First-principles data

| Formula | Space group | Case | Method | Remark | Result |
|---|---|---|---|---|---|
| BaSrSbI | R3m | Sn substituting for Sb, 1 in 7 | AM05 | - | net spin moment of the cell 1 μB; largest spin moment on one atom 0.371 μB |
| copper zinc tin sulphide | I-42m | selenium substituting for zinc, 1 in 4 | PBEsol | - | substitution energy 3.13 eV |
| antiperovskite Ni3ZnC | - | silicon substituting for carbon, 1 in 8 | r2SCAN | - | density of states within about 0.4 eV of the Fermi level 0.509 states/eV per atom |
| Hf2MnRh | P4/mmm | (110) surface, 11.2 Å film | r2SCAN | doubtful | surface energy 2.02 J/m2 |
| Zr2SeTe3 | P-3m1 | 2D sheet, 1 layer | rVV10 | - | work function 5.04 eV |
| L11-ordered AuCu | - | (11-20) surface, 12.7 Å film | r2SCAN | - | mean distance to the nearest neighbour 2.626 Å; distance between the film's outermost nuclei 11.28 Å; shortest distance between two atoms 2.521 Å |
| Mg4YAg | Pmma | (001) surface, 15.3 Å film | LDA | - | work function 2.92 eV |
| V7Sn | I4/mmm | - | MACE-MPA-0 (machine-learned potential) | - | formation energy -0.04 eV/atom |